Simulation summary

compound, space group, system, functional, remark, result
oxygen vacancy near the a-HfO2/a-InGaZnO4 interface, -, "1.0 Å into the amorphous InGaZnO4 from interface 1, total charge +1, reaction: H in the O vacancy → the vacancy + H on a nearby anion", HSE, one path at one site in one model; may include a change elsewhere in the stack; the products have a lower arrangement; not checked against measurements, reverse barrier 0.96 eV; ΔE_rxn -0.33 eV
Y_Hf at the 180° domain wall on (010) in polar orthorhombic Hf0.5Zr0.5O2 (space group Pca2_1), -, "with the tetragonal pattern kept and the polar layers in register, cations ordered in planes that alternate along c, at -2% biaxial strain across the polar axis, charge -1, defect at (0, 0, 0) of the non-polar parent's cell, one defect per 53 Å² of wall, wall moving with oxygen staying in its cation tetrahedron", PBEsol on r2SCAN+rVV10 geometries, not checked against measurements, "ΔE‡ for motion of the undefected domain wall, same area of wall 0.130 eV"
bare monoclinic HfO2(-111) substrate, -, "ordered monolayer of the thiol C12H10S (R-SH → RS* + H*, R = biphenyl-4-yl, H* on a surface anion), 4.58 molecules/nm², 2 per cell", rev-vdW-DF2, "this kind of calculation missed its lab check; protons moved, so the layer isn't quite the equation's product", "monolayer thickness (top atom of the uncoated surface to top atom of the molecules, excluding H) 9.7 angstrom"
CCHCHCCC* dissociation into CCHCHCC* and C* on Ru(10-11), -, -, harmonic transition-state theory on r2SCAN+rVV10//rev-vdW-DF2, the same calculation in rev-vdW-DF2 missed its lab check on barriers, log10(kf/s⁻¹) at 200 °C 1.0; log10(kf/s⁻¹) at 300 °C 3.1; log10(kf/s⁻¹) at 400 °C 4.6; base-10 logarithm of the per-site reverse rate constant in s⁻¹ at 300 °C and unit coverages -0.4
"Mo adatom on free-standing 1L 1H-WSe2 with a V_W + 3V_Se defect complex of adjacent sites, cut from the upper face", -, at the site where it settles coming from above, r2SCAN+rVV10, -, Bader charge on the Mo atom 0.76 e; Hirshfeld magnetic moment of Mo 0.00 Bohr magnetons; total spin moment M_tot 0 Bohr magnetons; shortest Mo–Se distance d_min 2.50 angstrom; shortest Mo–W distance d_min 2.64 angstrom
unpassivated silicon (100) in the p(2×2) tilted-dimer structure, -, "surface Si atom (bonded to 3 Si, and to I of the adsorbate; 0.4 Å below the adsorbate-free surface's top heavy atom; one of 2 alike) beside intact adsorbed HfI4, coverage = 0.85/nm2", HSE06 ΔSCF on r2SCAN+rVV10 geometries, "its lab check passed, but had no case like this", "Si 2p3/2 core-level binding energy (CLBE, from the surface's pre-adsorption vacuum level, aligned to one measured peak) 105.15 eV; Si 2p3/2 CLS relative to the substrate component 0.86 eV"
appearance of I⁺ from gaseous CHI2 under electron impact (co-products: CHI + 2 e⁻), -, -, CCSD(T)//ωB97X-D3(BJ), not checked against measurements; a ground state's spin is unsure; spin-contaminated, thermodynamic threshold energy at 0 K 12.68 eV
zinc-blende SiC, -, O_C, DD-RSH-CAM, this charge state isn't settled, "closest oxygen–silicon distance, charge state +2 1.97 angstrom; off-center distance of the O dopant, charge state +2 0.02 angstrom; closest oxygen–silicon distance, charge state +1 1.98 angstrom; off-center distance of the O dopant, charge state +1 0.01 angstrom; closest oxygen–silicon distance, charge state 0 1.97 angstrom; off-center distance of the O dopant, charge state 0 0.04 angstrom"
missing N atom at the 180° domain boundary on (10-10) in wurtzite-phase AlN, -, "zigzag IDB* model, biaxial basal strain Δa/a = +4%, one defect (q = +1) in each 94 Å² of wall", PBEsol on r2SCAN+rVV10 geometries, "not checked against measurements; uncorrected for its images' field, which can attract the wall", "binding energy between defect and domain wall, Eb > 0 for attraction 0.138 eV; abs(E_domain 1 − E_domain 2) of the defect 0.000 eV"
clean (100) surface of TiN, -, "tetraisopropoxohafnium adsorbed, 1.78 nm² periodic slab, gas held at 10 Pa", transition-state theory on optB88-vdW//r2SCAN+rVV10, not checked against measurements, "log10 of the equilibrium fractional coverage of the molecular (non-dissociated) precursor state at 250 °C, ignoring its reactions 0.0"
HBr adsorption on Ge(100)-2×1 with a single H on each atom of every dimer, -, "molecular adsorption, coverage 0.78 nm⁻²", RPBE-D3//r2SCAN+rVV10, not checked against measurements, "energy of adsorption, negative when adsorption is favorable -0.21 eV"
"TiO2:Mg (rutile, 1 Mg_Ti + 1 V_O in 8 f.u.)", -, "(110) film, biaxial strain ε = 0%, minimum-energy configuration among those sampled, Cm space group, ideal rutile coordinates with a ≤ b", r2SCAN+rVV10, "this method missed its lab check; for one orientation of the dopants; the cell is polar, so this may be a frozen ferroelectric's response; r2SCAN+rVV10 missed a lab check of how strain shifts anatase's soft mode; undoped rutile TiO2 comes out much too soft", frequency of the soft mode polarized along a 90 cm-1; wavenumber of the soft transverse optical phonon polarised along b 90 cm-1; soft-mode wavenumber along c 116 cm-1; relative weight of the soft mode in the phonon part of the permittivity (E ∥ a) 0.12; fraction of the b-axis ionic permittivity due to the soft mode 0.12; fractional soft-mode contribution to ε_ion along c 0.31
gaseous [Ag(iPr-fmd)]2, -, "iPr-fmd: N,N'-diisopropylformamidinato", PBE0-D3(BJ), -, "Ag-N bond distance, center to ligand 2.093 angstrom; intrinsic atomic orbital charge on the central Ag 0.50 e; central-atom Ag charge from Bader charge analysis 0.47 e; M–M distance, where M is the central atom 2.749 angstrom"
clean germanium (001) surface with a 2×1 reconstruction, -, "reaction GeH4(g) → GeH3* + H* (dissociative adsorption; GeH3 goes to the P atom and H to the Ge atom) at the two atoms of one dimer (bare Ge and bare P), lateral cell area of 2.56 nm²", r2SCAN+rVV10, this method missed its lab check on barriers, activation energy from the adsorbed state 0.51 eV; transition state energy with respect to the isolated reactants 0.18 eV; reverse barrier 1.53 eV
gaseous Zn(SiCl3)Cl, -, name: chloro(trichlorosilyl)zinc, binary-encounter-Bethe (BEB) theory on Hartree-Fock orbitals with an ωB97M-V threshold, not checked against measurements, total electron impact ionisation cross-section at 100 eV 16.4 Å²; total electron impact ionisation cross-section at 200 eV 13.0 Å²; total electron impact ionisation cross-section at 500 eV 7.72 Å²; total electron impact ionisation cross-section at 1000 eV 4.75 Å²
"iridium (111) surface, bare before adsorption, with 15.7 × 10¹⁴ N atoms/cm² adsorbed", -, A = 0.76 nm² per surface cell, r2SCAN+rVV10, "a rebuilt layer, which a real surface needn't reach", "mean Bader charge before modification of surface Ir bonded to 3 N of the added atoms -0.07 e; avg. Bader partial charge, surface Ir carrying 3 added N, after modification 0.72 e; pre-modification average Ir–Ir back-bond distance (bonds that remain unbroken) at surface Ir sites that bind 3 added N 2.708 angstrom; avg. Ir-Ir back bond length, modified surface, intact bonds, surface Ir with 3 added N 2.801 angstrom"
melt-quenched amorphous InGaZnO4 (quench rate 3 K/ps), -, "Zn atom (bonded to 4 O; 2.86 Å from the defect) at interstitial H (charge +1; as a hydroxyl; nearest metals Ga at 2.3 Å, Ga at 2.7 Å, In at 2.8 Å, Zn at 2.9 Å and In at 3.0 Å)", HSE06 on r2SCAN geometries, such values missed their lab check; a learned potential made the glass; includes a lasting rearrangement of the glass, zinc-67 quadrupolar coupling C_Q 34.0 MHz
GeSi3, No. 115, "Sc_Ge, ordered structure, atoms exchanged with the bulk elements", HSE, a hybrid suits this metal reservoir poorly; not checked against measurements, midgap formation energy 2.04 eV; lowest-formation-energy charge state at midgap -1 e; formation energy in the +1 charge state with the Fermi level at the valence band maximum 2.13 eV; formation energy in the 0 charge state with the Fermi level at the valence band maximum 2.25 eV; formation energy in the -1 charge state with the Fermi level at the valence band maximum 2.50 eV
one Bi atom on free-standing monolayer 1H-MoTe2 with one Mo vacancy, -, -, HSE06+rVV10 on r2SCAN+rVV10 geometries, the same calculation in r2SCAN+rVV10 missed its lab check, "E_ads at the most favorable site, referenced to the isolated atom, positive for binding 3.44 eV; ΔETS for atom permeation, referenced to the gas-phase atom -1.10 eV; relative energy of the deepest site (zero: adatom on pristine sheet) -2.96 eV; energy change from an adatom on the pristine sheet to the transition state for crossing the sheet -0.63 eV"
α-cristobalite SiO2(101) with an F coverage of 4.9 nm⁻², -, "ligand transfer F* + SiHCl(CH3)2 → Cl* + SiHF(CH3)2, which hands Cl to a top Si atom (originally bonded to 3 O and 1 F), A = 1.63 nm² per surface cell", ωB97M-V//r2SCAN+rVV10, r2SCAN+rVV10 missed its lab check on barriers, "activation energy from the adsorbed state 1.88 eV; TS energy relative to separated reactants 1.45 eV; activation energy of the reverse reaction, measured from the adsorbed products 1.62 eV; overall energy barrier, desorption included (largest energy rise from any state to any later state) 1.88 eV"
gas-phase dissociation MeN=CH2 → CH3NCH + H, -, parent molecule: N-methylmethanimine, CCSD(T)//ωB97X-D3(BJ), not checked against measurements, bond cleavage energy at 0 K 4.11 eV
amorphous In-Ga-Zn oxide (In:Ga:Zn = 3:1:2), -, "O atom (bonded to 1 In, 1 Ga and 1 Zn; 2.55 Å from the defect) at an O vacancy (charge +2; the missing O was bonded to 3 In and 1 Zn; nearest metals In at 2.4 Å, In at 2.4 Å, In at 2.4 Å, Zn at 2.9 Å and In at 3.2 Å)", r²SCAN, "not checked against measurements; a learned potential made the glass; without the cell's charged background, about 0.2 eV higher per unit of positive charge; with the core hole its sign may differ", "initial-state chemical shift of the O 1s binding energy from its mean in the defect-free film 0.23 eV; initial-state contribution to the O 1s binding energy shift, referenced to the same atom with no defect present 0.21 eV"
pristine Rh(111), -, "Hf atom (in Cl3Hf; bonded to 3 Cl, and to 3 Rh of the surface) of the adsorbed product of the step HfCl4 → HfCl3* + Cl*, coverage = 1.01/nm2", r2SCAN ΔSCF on r2SCAN+rVV10 geometries, not checked against measurements; the product may have lower forms; less sure for a transition metal in a compound, "ΔBE(Hf 4f7/2) vs. Hf bonded to 4 Cl in gas-phase HfCl4, after adding the work function Φ of the adsorbate-free surface -3.55 eV; initial-state contribution to ΔCEBE(Hf 4f7/2) w.r.t. Hf bonded to 4 Cl in an isolated HfCl4 molecule, with the work function φ of the adsorbate-free slab added -0.68 eV; relaxation contribution to the Hf 4f7/2 chemical shift relative to Hf bonded to 4 Cl in the free HfCl4 molecule, after addition of the adsorbate-free substrate's work function -2.87 eV"
gas-phase reaction MoF2Cl3 → MoF2Cl2 + Cl, -, -, a collision-limit estimate on CCSD(T)//PBE0-D3(BJ), not checked against measurements, "log10(k∞,max/s⁻¹) at 200 °C -6.3; log10(k∞,max/s⁻¹) at 300 °C -2.2; log10(k∞,max/s⁻¹) at 400 °C 0.7"
free-standing (001) slab of polar orthorhombic (Pca21) ZrO2 with 4 cation layers, -, "polar axis along c, 1×2 supercell, 1 O²⁻ transferred from the negative to the positive surface per 53 Å²", one-shot HSE06 on r2SCAN+rVV10 orbitals and geometries, "not checked against measurements; it may have no barrier to the lower form; rough, as the bare film leaves this phase; only metastable", "E(film with charges on its faces) − E(bare film), per charge pair 2.966 eV"
amorphous Y2O3 on amorphous SiO2, -, O atom (bonded to 1 Si at 1.59 Å and 1 Y at 2.17 Å with an angle of 139°; 0.5 Å into the amorphous SiO2 from the interface) in a stack, r2SCAN ΔSCF on HSE06 geometries, atoms' shifts narrowly missed their lab check; one small model of the interface; includes this model's interface dipole, ΔBE(O 1s) vs. the amorphous Y2O3 interior mean 1.06 eV
gaseous AlCl, -, name: aluminium monochloride, ωB97M-V//ωB97X-D3(BJ), not checked against measurements; more diffuse functions might bind the anion more, electron affinity (adiabatic) 0.01 eV; anion VDE 0.07 eV
α-Al2O3, No. 167, "Ge_Al, q = -3, Ge displaced from the lattice site after relaxation", r²SCAN, -, minimum principal value of the onsite force-constant tensor Φii of the germanium atom 16.6 eV/Å²; intermediate principal value of the onsite force-constant tensor Φii of the germanium atom 16.6 eV/Å²; on-site spring constant k_max of germanium in the direction of greatest stiffness 19.5 eV/Å²
first saddle point along the Si–O bond-breaking path for SiF3-OSi(OH)3 (SiO2 cluster model) + H3PO4 + H3O⁺ in water, -, "3 further explicit waters, etchant at 1 mol/L, its parts already together, associative path; at this point: Si-O forms and H transfer", ωB97M-V/SMD//B3LYP-D4, -, Wiberg bond index (WBI) for the Si-O bond to the departing group 0.73; IAO charge on the central Si atom 2.08 e; charge of the departing O atom in the intrinsic atomic orbital basis -1.02 e; Si-O Wiberg bond order (forming bond) 0.23
wurtzite GaN, -, "W_i, charge +3, spin 1/2, about Cs symmetry, nucleus: Ga with 4 N at 1.91 to 2.02 Å, 2.91 Å from the atom with the most spin", DD-PBE0 on HSE06 geometries, the isotropic part lacks core polarization, Fermi contact term for ⁶⁹Ga 17.0 MHz; axial hyperfine coupling constant b of ⁶⁹Ga (with A∥ = a + 2b) 0.73 MHz
cubic Y2O3, -, "Ni_Y, energetically preferred configuration in each charge state", HSE, the supercell may bias an open shell's anisotropy; not checked against measurements, "CTL (0/-1) referenced to the valence band edge, cell volume changed hydrostatically by -1.5% 1.461 eV; CTL (0/-1) referenced to the valence band edge, cell volume changed hydrostatically by +1.5% 1.283 eV; charge transition level ε(0/-1) relative to the VBM at -2% biaxial strain in the (001) plane, most favorable defect orientation 1.508 eV; charge transition level ε(0/-1) relative to the VBM at +2% biaxial strain in the (001) plane, most favorable defect orientation 1.295 eV; ε(0/-1) − E_VBM for the lowest-energy orientation under [110] uniaxial stress at -1% strain 1.434 eV; ε(0/-1) − E_VBM for the lowest-energy orientation under [110] uniaxial stress at +1% strain 1.360 eV"
polar orthorhombic (Pca21) Hf0.5Zr0.5O2 with Fe on 6.25% of the cation sites and compensating vacancies on 1.56% of the O sites, -, "fully relaxed (zero stress), one Hf15Zr15Fe2O63 SQS realization, single ferroelectric domain, Voigt axes 1 ∥ long lattice vector and 3 ∥ P counted from fluorite", HSE, not checked against measurements, "piezo coefficient d33 -1.8 pm/V; piezo coefficient d31 -6.2 pm/V; piezo coefficient d32 -2.1 pm/V; piezo coefficient d15 -5.0 pm/V; piezo coefficient d24 6.9 pm/V; thin-film piezoelectric coefficient d33,f along c, substrate-clamped -3.80 pm/V"